| Crystal | Symmetry | System | Theory | Remark | Result |
|---|---|---|---|---|---|
| Cu3 Ni3 S8 | R3̄m | neutral Ni monovacancy, 28-atom cell, chemical potentials of the pure elements | PBEsol | - | E_f 2.89 eV |
| Ca1 Ga2 Pt1 | Cmcm | - | PET-OMAD-S (machine-learned potential) | - | min. optical phonon freq. at Γ (imag. as negative) 78.36 1/cm |
| Al1 Mo1 Ru2 | P4/mmm | (1 1 0)-oriented surface, d_slab = 6.3 Å | HSE06 | - | work function φ 4.81 eV |
| CrCo5Ga4 | P4/mmm | - | r2SCAN | - | magnetic moment 0.44 μB/atom |
| Pt5 W1 | Cmmm | - | r2SCAN+SOC | - | electronic density of states near the Fermi level (within about 0.2 eV) 0.811 states/eV per atom |
| Mg3BN3 | P63/mmc | - | evGW@r2SCAN | - | theoretical widest DOS gap near the Fermi level E_F 3.695 eV; theoretical HOMO-LUMO energy gap ΔE_HL 3.695 eV |
| zircon-type LuVO4 | I41/amd | (100) surface, 3.5 Å film | HISS+SOC | - | ionization potential 8.79 eV |
| Mo1 Se8 Ti1 W2 | Pmm2 | neutral Se self-interstitial, 24-atom cell, chemical potentials of the pure elements | PET-OMAD-S (machine-learned potential) | doubtful: it includes the strain energy of another functional's geometry | E_f 2.13 eV |
| Al1 Te1 Zr1 | P4/nmm | - | r2SCAN+rVV10 | - | electronic density of states near the Fermi level (within about 0.4 eV) 0.646 states/eV per atom |
| Cd1 Se1 Te2 Zn2 | I4̄m2 | - | PBEsol | - | direction-averaged hole mass m_h (harmonic mean) 0.162 m0; polycrystalline shear modulus in the Voigt-Reuss-Hill approximation 20.23 GPa; Hill Young's modulus E_H 53.58 GPa; C11 83.27 GPa; C12 26.47 GPa |
| Mg2Ni3B | R-3m | Al substituting for Ni, 1 in 12 | MACE-MPA-0 (machine-learned potential) | - | substitutional energy -0.08 eV |
| Ca1 O4 W1 | I4₁/amd | F-on-O substitution, site fraction 1/24 | HSE06 | - | theoretical widest DOS gap near the Fermi level E_F 3.369 eV; theoretical HOMO-LUMO energy gap ΔE_HL 2.452 eV; net spin magnetic moment per cell 1 μ_B |
| BaSi2 | P4332 | neutral Ag interstitial, 48-atom cell, Ba-rich | rev-vdW-DF2 | doubtful: it includes the strain energy of another functional's geometry | E_f 2.20 eV |
| CaIrIn4 | Pmma | (001) surface, 22.3 Å film | PBEsol | - | work function φ 3.47 eV |
| Ni1 Ti4 Zn1 | P4/mmm | (1 1 0)-oriented surface, d_slab = 8.4 Å | LDA | - | electronic density of states near the Fermi level (within about 0.2 eV) 1.216 states/eV per atom; spin polarisation of the electronic states near the Fermi level 10.51 %; maximum spin magnetic moment on a single atom 0.781 μ_B |
| Fe9 Ni1 Pt2 | P4/mmm | neutral Fe on the Pt site, supercell of 48 atoms | r2SCAN | - | electronic density of states near the Fermi level (within about 0.4 eV) 0.782 states/eV per atom; spin polarisation of the electronic states near the Fermi level -67.52 %; net spin magnetic moment per cell 110.7 μ_B; maximum spin magnetic moment on a single atom 2.986 μ_B |